Calculated properties

With G₀W₀@r2SCAN + r2SCAN relaxation energies, we obtain for barium substituting for aluminum in Al$_8$SbAs$_7$ (No. 216) (ordered alloy, 16e Wyckoff site, 4-fold As coordination, average bond length 2.48 Å) (remark: not converged with the cell's size; not checked against measurements) a trap level E$_t$ − E$_v$ (0/−) of 0.93 eV.

With ωB97M-V//ωB97X-D3(BJ), we obtain for the gas-phase addition MoO$_2$(acac)2 + HCHO → Mo(HCOO)(acac)2(OH) (acac: acetylacetonate) a tunneling factor κ from the Eckart model at 100 °C for the triplet pathway's highest transition state of 1.1, a tunneling factor κ from the Eckart model at 200 °C for the triplet pathway's highest transition state of 1.1, a tunneling factor κ from the Eckart model at 300 °C for the triplet pathway's highest transition state of 1 and a tunneling factor κ from the Eckart model at 400 °C for the triplet pathway's highest transition state of 1.

Calculations on an O atom (bonded to 2 Ga and 1 Zn at 1.85 to 1.97 Å) in amorphous oxide of Ga and Zn in the atomic ratio 1:1 (non-defective cell, melt-quench realization 4) with r2SCAN with semicore states (remark: such values missed their lab check; a learned potential made the glass) yield a ¹⁷O C_Q of 4.77 MHz.

Calculations on an O atom (bonded to 1 Ga and 3 Zn; 3.45 Å from the defect) at an O vacancy holding two H (charge 0; as two H on metals; the missing O was bonded to 4 Zn; nearest metals Zn at 2.0 Å, Zn at 2.1 Å, Zn at 2.4 Å, Zn at 2.8 Å and Zn at 2.9 Å) in amorphous oxide of Ga and Zn in the atomic ratio 1:5 with LAK on r2SCAN geometries (remark: such values missed their lab check; a learned potential made the glass; includes a lasting rearrangement of the glass) yield a ¹⁷O C_Q of -3.12 MHz.

With DFT (PBEsol), we obtain for Au_4 on clean RuO$_2$(110) (lowest-energy 3D or upright configuration) (remark: the slab's magnetism may be an artefact) a shortest Au-Au distance in the cluster of 2.57 Å, a shortest interatomic distance to O in the surface of 2.05 Å, a cluster charge by Bader (QTAIM) partitioning of 0.63 e, a net Hirshfeld spin moment of the cluster of 0.0 Bohr magnetons and a binding energy of the cluster to the surface, relative to the free cluster in the same frozen geometry (positive if bound) of 4.69 eV.

With RPBE//r2SCAN+rVV10, we obtain for the reaction WF5* → WF4* + F* (further dissociation; following WF6 → WF5* + F*; the grafted W is bonded to five Co of the surface) on unpassivated Co(0001) surface (cell cross-section 0.84 nm² parallel to the surface) (remark: not checked against measurements) a ΔE$_{rxn}$ of -0.44 eV and a ΔE$_{rxn}$, product at the best site found of -0.49 eV.

Calculations on a single Pd adatom at an A step (with a square microfacet) of Ru(0001) with transition-state theory on PBEsol (remark: the same calculation in r2SCAN+rVV10 missed its lab check on barriers) yield a rate constant k(25 °C) per path for terrace hops of 1e+09 s⁻¹, a rate constant k(100 °C) per path for terrace hops of 4.8e+09 s⁻¹, a rate constant k(250 °C) per path for terrace hops of 2.7e+10 s⁻¹ and a rate constant k(400 °C) per path for terrace hops of 7.1e+10 s⁻¹.

With r2SCAN+rVV10, we obtain for Fe_6 cluster on 1L-MoTe$_2$ (unreacted with the surface) (remark: this method missed its lab check; a larger cell may hold a lower, longer shape; the flat form isn't level) a ΔE(upright or heaped − flat-lying) of -0.66 eV.

With HSE06 hybrid DFT, we obtain for a gallium-on-arsenic antisite adjacent to oxygen substituting for arsenic in zinc-blende GaAs (No. 216) (lowest formation energy configuration for each q) (remark: the spin is unsure) a ΔE$_f$ (q = +1, E$_F$ = E$_{VBM}$) at a hydrostatic volume change ΔV/V$_0$ = -1.5% of -45 meV, a ΔE$_f$ (q = +1, E$_F$ = E$_{VBM}$) at a hydrostatic volume change ΔV/V$_0$ = +1.5% of 31 meV, a change in defect formation energy at -2% biaxial strain in the (001) plane, most favorable orientation, charge state +1, Fermi level at the VBM of -111 meV and a ΔE$_{form}$ (+1% strain, uniaxial stress ∥ [110], q = +1, E$_F$ at VBM, most stable orientation) of -30 meV.

Calculations on the aqueous oxidation of the Ge-Ge bond of GeH(GeH3)2-GeH3 (a cluster model of germanium) by H2O2 with F⁻ (3 further explicit waters, etchant at 1 mol/L, its parts already together, one-step oxidation) with r2SCAN-D4/SMD//B3LYP-D4 (remark: this method missed its lab check; ωB97M-V's barriers for Ge and SiGe are far above those from measured etch rates) yield a Δ‡G at 25 °C (greatest increase from the reactants or any preceding local minimum) of 122.8 kJ mol⁻¹ and a log10 of the pseudo-first-order Eyring rate constant per bond in s⁻¹ at 25 °C and 1 mol/L preassociated etchant of -8.7.

With r2SCAN meta-GGA, we obtain for an added Hf atom in a-Si$_3$N$_4$ (q = +1, E$_F$ = E$_g$/2 above the VBM, average of the lowest-energy sites of all cells) (remark: not checked against measurements; a learned potential made the glass; the guest binds to a flaw of the glass in some cells; charge or spin leaves the guest in some cells) a heat of solution relative to bulk Hf of 0.01 eV and a solution energy relative to a free hafnium atom of -6.36 eV.

Calculations on an O atom (bonded to 1 In, 1 Ga and 1 Zn at 1.88 to 2.07 Å) in amorphous phase of In-Ga-Zn-O with 1:2:1 cation stoichiometry (non-defective cell, melt-quench realization 7) with r2SCAN with semicore states (remark: such values missed their lab check; a learned potential made the glass) yield a ¹⁷O C_Q of 5.82 MHz.

With CCSD(T)//PBE0-D3(BJ), we obtain for the gas-phase reaction SiCl3(O2CH) → SiCl3 + O2CH (remark: not checked against measurements; a large T1 diagnostic; the program warned about an electronic state) a bond dissociation energy at 298 K (as an enthalpy) of 496.7 kJ mol⁻¹.

With r2SCAN ΔSCF on r2SCAN+rVV10 geometries, we obtain for a C atom (bonded to H, N and C, and to Mo of the surface; one of 2 alike) of intact adsorbed imidazole on uncovered (110) face of molybdenum (surface coverage 0.89 nm⁻²) (remark: not checked against measurements) a core-level C 1s binding-energy shift (relative to C bonded to H, C and N in gaseous imidazole, a mean over 2 such atoms, after adding the adsorbate-free surface's work function) of -1.76 eV, an initial-state part of the C 1s shift (relative to C bonded to H, C and N in gaseous imidazole, a mean over 2 such atoms, after adding the adsorbate-free surface's work function) of 1.62 eV and a final-state (screening) part of the C 1s shift (relative to C bonded to H, C and N in gaseous imidazole, a mean over 2 such atoms, after adding the adsorbate-free surface's work function) of -3.38 eV.

Calculations on gallium substituting for zirconium adjacent to nitrogen substituting for oxygen in monoclinic ZrO$_2$ (No. 14) (charge +1, spin 1/2, on the O site with 3 Zr at a mean 2.09 Å, about C1 symmetry, nucleus: O with 1 N at 1.38 Å and 3 Zr at 2.18 to 2.38 Å, 1.38 Å from the atom with the most spin) with PBEsol on HSE06 geometries (remark: this charge is never the stable one) yield a ¹⁷O Fermi contact term of -5.87 MHz, an anisotropic ¹⁷O hyperfine coupling constant b (A∥ = a + 2b) of -27.8 MHz, an eQV_zz/h at the ¹⁷O nucleus of -10.0 MHz and a N↑ − N↓ in the atom's Voronoi cell of 0.161 electrons.

Calculations on the triangular-microfaceted close-packed step (B step) between Ti-terminated (111) terraces of TiN (No. 225) (unreconstructed single-layer step, (553) vicinal, 11.2 Å terraces, lowest-energy PBEsol edge termination at midway chemical potentials, least-coordinated atom Ti with 3 neighbours, 0.67 excess N atoms per period relative to bulk and terraces) with RPBE on rescaled PBEsol geometries (remark: the same calculation in r2SCAN+rVV10 missed its lab check; the unreconstructed terrace may be unstable against steps) yield an E$_{step}$ per period (μ halfway between the pure-element limits) of -539 meV, a step formation energy β per unit length (chemical potentials halfway between the elemental limits) of -178.1 meV/Å, an E$_{step}$ per period (Ti-rich, μ_Ti = μ of pure Ti) of 484 meV and an E$_{step}$ per period (N-rich, μ_N = μ of pure N) of -1562 meV.